Simulation summary

aqueous [Sn(C2H4NO2)(OH)(H2O)], distorted seesaw, singlet, ligand bound by 1 amine N and 1 carboxyl O; ligand, in any protonation state: glycinate / B3LYP-D4/C-PCM with no outer waters / d(O–H) of the most positively charged hydrogen: 0.971 angstrom / zero-point vibrational energy: 276.3 kJ/mol / CN_Sn: 4
[Cu(C₆H₁₂NO₄)(H₂O)₂]⁺(aq), distorted octahedral, doublet, ligand bound by 2 alcohol OH, 1 amine N and 1 carboxyl O, protonated at coordinated alcohol O ×2; ligand, in any protonation state: bicinate / B3LYP-D4/C-PCM with no outer waters / d(O–H) of the most positively charged hydrogen: 0.972 angstrom / zero-point vibrational energy: 638.0 kJ/mol / CN_Cu: 6